{"compound": "BaCu2Ga5", "space_group": "Immm", "method": "PBEsol", "θ_D from the mean sound velocity [K]": 299.7}
{"compound": "CaCoNi2Ga4(11-20) slab", "space_group": "R-3m", "system": "6.0 Å thin film", "method": "PBEsol", "mean density of states in a window of roughly ±0.2 eV centred on E_F [states/eV per atom]": 0.655}
{"compound": "Ta2V6Pd", "space_group": "Immm", "method": "HSE06", "calculated band gap [eV]": 0.00}
{"compound": "Cd2ZnS3(100) slab", "space_group": "Pmn2_1", "system": "8.0 Å thin film", "method": "HSE06", "calculated band gap [eV]": 2.88}